Calculated properties

When a Zn atom (bonded to 5 O at 2.05 to 2.18 Å) in amorphous GaZnO_x (Ga/Zn = 1/5) (quenched structure 1, no defects) is calculated with r²SCAN (remark: such values missed their lab check; a learned potential made the glass), the quadrupole coupling C_Q of ⁶⁷Zn is 15.6 MHz and the field-gradient asymmetry η is 0.75.
When a Zn atom (bonded to 4 O; to 5 O without the defect; 2.28 Å from the defect) at an O vacancy (charge 0; the missing O was bonded to 1 In, 1 Ga and 2 Zn; nearest metals Ga at 1.5 Å, Zn at 1.5 Å, Zn at 2.3 Å, In at 2.7 Å and Ga at 3.4 Å) in amorphous In-Ga-Zn oxide (In:Ga:Zn = 1:3:2) is calculated with HSE06 on r²SCAN geometries (remark: such values missed their lab check; a learned potential made the glass), the quadrupole coupling C_Q of ⁶⁷Zn is 27.4 MHz.
We ran r²SCAN on a Zn atom (bonded to 4 O at 1.89 to 2.05 Å) (the higher in coupling of 2 such) in amorphous GaZnO_x (Ga/Zn = 1/2) (quenched structure 1, no defects) (remark: such values missed their lab check; a learned potential made the glass; the sign means little, as η is near 1) and found that its quadrupole coupling C_Q of ⁶⁷Zn is 26.6 MHz and its field-gradient asymmetry η is 0.99.
We ran LAK on r²SCAN geometries on a Zn atom (bonded to 4 O at 1.95 to 2.00 Å) in amorphous InZnO_x (In/Zn = 2/1) (quenched structure 2, no defects) (remark: such values missed their lab check; a learned potential made the glass) and found that its quadrupole coupling C_Q of ⁶⁷Zn is -18.2 MHz.
We ran LAK on r²SCAN geometries on a Zn atom (bonded to 4 O; to 5 O without the defect; 2.13 Å from the defect) at an O vacancy (charge 0; the missing O was bonded to 1 In, 1 Ga and 2 Zn; nearest metals In at 1.7 Å, Zn at 1.9 Å, Zn at 2.1 Å, Ga at 2.6 Å and In at 3.3 Å) in amorphous InGaZnO₄ (remark: such values missed their lab check; a learned potential made the glass) and found that its quadrupole coupling C_Q of ⁶⁷Zn is 15.9 MHz.
We ran LAK on r²SCAN geometries on a Zn atom (bonded to 4 O at 1.89 to 2.06 Å) in amorphous mixed oxide of indium, gallium and zinc in the atomic proportions 4:1:1 (quenched structure 1, no defects) (remark: such values missed their lab check; a learned potential made the glass; the sign means little, as η is near 1) and found that its quadrupole coupling C_Q of ⁶⁷Zn is 20.7 MHz.
When a Zn atom (bonded to 5 O at 1.92 to 2.47 Å) in amorphous In-Ga-Zn oxide (In:Ga:Zn = 1:3:6) (defect-free, quenched sample 4) is calculated with HSE06 on r²SCAN geometries (remark: such values missed their lab check; a learned potential made the glass), the quadrupole coupling C_Q of ⁶⁷Zn is -20.0 MHz.
We ran r²SCAN on a Zn atom (bonded to 4 O; 3.05 Å from the defect) at an O vacancy holding one H (charge -1; as H on metal; the missing O was bonded to 3 In and 1 Zn; nearest metals In at 2.0 Å, In at 2.1 Å, Zn at 2.3 Å, In at 2.5 Å and Zn at 3.3 Å) in amorphous mixed oxide of indium, gallium and zinc in the atomic proportions 2:1:1 (remark: such values missed their lab check; a learned potential made the glass; it may ionize in a larger cell; metals trap two of the electrons, and in HSE06 such forms are almost never as stable as charge +1; includes a lasting rearrangement of the glass) and found that its quadrupole coupling C_Q of ⁶⁷Zn is 23.5 MHz and its field-gradient asymmetry η is 0.78.
When a Zn atom (bonded to 4 O and 1 H; to 4 O without the defect; 1.91 Å from the defect) at an O vacancy holding one H (charge -1; as H on metal; the missing O was bonded to 2 Ga and 1 Zn; nearest metals Ga at 1.9 Å, Zn at 1.9 Å, Ga at 2.4 Å, Zn at 3.2 Å and Ga at 3.3 Å) in amorphous GaZnO_x (Ga/Zn = 1/1) is calculated with LAK on r²SCAN geometries (remark: such values missed their lab check; a learned potential made the glass; metals trap two of the electrons, and in HSE06 such forms are almost never as stable as charge +1), the quadrupole coupling C_Q of ⁶⁷Zn is -23.8 MHz.
We ran LAK on r²SCAN geometries on a Zn atom (bonded to 5 O; 3.60 Å from the defect) at an O vacancy (charge 0; the missing O was bonded to 2 In and 2 Zn; nearest metals Zn at 1.7 Å, In at 1.7 Å, In at 2.3 Å, Zn at 3.0 Å and Ga at 3.5 Å) in amorphous mixed oxide of indium, gallium and zinc in the atomic proportions 1:1:2 (remark: such values missed their lab check; a learned potential made the glass; the structure isn't a minimum in HSE06) and found that its quadrupole coupling C_Q of ⁶⁷Zn is 9.6 MHz.
We ran HSE06 on r²SCAN geometries on a Zn atom (bonded to 5 O; to 4 O without the defect; 2.59 Å from the defect) at interstitial H (charge -1; as a hydroxyl; nearest metals Zn at 2.6 Å, Ga at 2.6 Å, In at 2.8 Å, Ga at 2.9 Å and Zn at 3.3 Å) in amorphous mixed oxide of indium, gallium and zinc in the atomic proportions 3:2:1 (remark: such values missed their lab check; a learned potential made the glass; metals trap two of the electrons, and in HSE06 such forms are almost never as stable as charge +1; includes a lasting rearrangement of the glass) and found that its quadrupole coupling C_Q of ⁶⁷Zn is 19.8 MHz.
We ran LAK on r²SCAN geometries on a Zn atom (bonded to 4 O; 3.07 Å from the defect) at interstitial H (charge -1; as a hydroxyl; nearest metals Zn at 2.3 Å, Zn at 2.3 Å, Zn at 2.6 Å, Zn at 2.7 Å and Zn at 2.9 Å) in amorphous InZnO_x (In/Zn = 1/5) (remark: such values missed their lab check; a learned potential made the glass; it may ionize in a larger cell; metals trap two of the electrons, and in HSE06 such forms are almost never as stable as charge +1) and found that its quadrupole coupling C_Q of ⁶⁷Zn is 21.7 MHz.
We ran r²SCAN on a Zn atom (bonded to 5 O at 2.01 to 2.28 Å) in amorphous mixed oxide of indium, gallium and zinc in the atomic proportions 2:2:1 (quenched structure 2, no defects) (remark: such values missed their lab check; a learned potential made the glass) and found that its quadrupole coupling C_Q of ⁶⁷Zn is -14.3 MHz and its field-gradient asymmetry η is 0.65.
When a Zn atom (bonded to 5 O; to 4 O without the defect; 2.43 Å from the defect) at interstitial H (charge -1; as a hydroxyl; nearest metals Zn at 2.4 Å, Zn at 2.4 Å, Zn at 2.6 Å, In at 2.9 Å and In at 3.0 Å) in amorphous mixed oxide of indium, gallium and zinc in the atomic proportions 2:1:2 is calculated with LAK on r²SCAN geometries (remark: such values missed their lab check; a learned potential made the glass; it may ionize in a larger cell; metals trap two of the electrons, and in HSE06 such forms are almost never as stable as charge +1; includes a lasting rearrangement of the glass; the sign means little, as η is near 1), the quadrupole coupling C_Q of ⁶⁷Zn is 17.9 MHz.
When a Zn atom (bonded to 4 O; 3.39 Å from the defect) at interstitial H (charge -1; as H on metal; nearest metals Zn at 1.9 Å, In at 2.0 Å, In at 2.2 Å, Zn at 3.2 Å and Ga at 3.3 Å) in amorphous mixed oxide of indium, gallium and zinc in the atomic proportions 5:1:6 is calculated with r²SCAN (remark: such values missed their lab check; a learned potential made the glass; usually not the lowest form at this charge), the quadrupole coupling C_Q of ⁶⁷Zn is 17.0 MHz and the field-gradient asymmetry η is 0.85.
When a Zn atom (bonded to 5 O at 1.96 to 2.21 Å) in amorphous mixed oxide of indium, gallium and zinc in the atomic proportions 3:1:2 (quenched structure 4, no defects) is calculated with r²SCAN with semicore states (remark: such values missed their lab check; a learned potential made the glass), the quadrupole coupling C_Q of ⁶⁷Zn is -19.8 MHz.
When a Zn atom (bonded to 4 O at 1.88 to 2.09 Å) in amorphous mixed oxide of indium, gallium and zinc in the atomic proportions 1:2:1 (quenched structure 1, no defects) is calculated with r²SCAN with semicore states (remark: such values missed their lab check; a learned potential made the glass), the quadrupole coupling C_Q of ⁶⁷Zn is 52.2 MHz.
We ran LAK on r²SCAN geometries on a Zn atom (bonded to 4 O at 1.91 to 2.13 Å) in amorphous mixed oxide of indium, gallium and zinc in the atomic proportions 10:1:1 (quenched structure 1, no defects) (remark: such values missed their lab check; a learned potential made the glass) and found that its quadrupole coupling C_Q of ⁶⁷Zn is 29.1 MHz.
When a Zn atom (bonded to 4 O at 1.89 to 2.00 Å) in amorphous mixed oxide of indium, gallium and zinc in the atomic proportions 4:2:3 (quenched structure 4, no defects) is calculated with r²SCAN with semicore states (remark: such values missed their lab check; a learned potential made the glass), the quadrupole coupling C_Q of ⁶⁷Zn is 37.0 MHz.
When a Zn atom (bonded to 4 O; 2.64 Å from the defect) at interstitial H (charge +1; as a hydroxyl; nearest metals Zn at 2.3 Å, Zn at 2.4 Å, Zn at 2.4 Å, In at 2.5 Å and Zn at 2.6 Å) in amorphous mixed oxide of indium, gallium and zinc in the atomic proportions 1:1:4 is calculated with HSE06 on r²SCAN geometries (remark: such values missed their lab check; a learned potential made the glass; includes a lasting rearrangement of the glass), the quadrupole coupling C_Q of ⁶⁷Zn is 27.9 MHz.
When a Zn atom (bonded to 4 O at 1.95 to 2.02 Å) in amorphous In-Zn oxide (In:Zn = 1:2) (defect-free, quenched sample 1) is calculated with LAK on r²SCAN geometries (remark: such values missed their lab check; a learned potential made the glass), the quadrupole coupling C_Q of ⁶⁷Zn is 15.7 MHz.
We ran r²SCAN on a Zn atom (bonded to 4 O; 3.93 Å from the defect) at an O vacancy holding one H (charge +1; as H on metal; the missing O was bonded to 4 In; nearest metals In at 2.1 Å, In at 2.2 Å, In at 2.8 Å, Zn at 3.2 Å and In at 3.2 Å) in amorphous In-Zn oxide (In:Zn = 1:1) (remark: such values missed their lab check; a learned potential made the glass; includes a lasting rearrangement of the glass) and found that its quadrupole coupling C_Q of ⁶⁷Zn is 27.7 MHz and its field-gradient asymmetry η is 0.75.
When a Zn atom (bonded to 4 O at 1.87 to 2.12 Å) in amorphous In-Ga-Zn oxide (In:Ga:Zn = 3:1:1) (defect-free, quenched sample 3) is calculated with r²SCAN (remark: such values missed their lab check; a learned potential made the glass), the quadrupole coupling C_Q of ⁶⁷Zn is -31.1 MHz and the field-gradient asymmetry η is 0.49.
When a Zn atom (bonded to 4 O; 3.07 Å from the defect) at interstitial H (charge -1; as H on metal; nearest metals Zn at 1.7 Å, Zn at 1.7 Å, Zn at 2.9 Å, In at 2.9 Å and Zn at 3.1 Å) in amorphous InZnO_x (In/Zn = 1/3) is calculated with HSE06 on r²SCAN geometries (remark: such values missed their lab check; a learned potential made the glass; usually not the lowest form at this charge), the quadrupole coupling C_Q of ⁶⁷Zn is 20.3 MHz.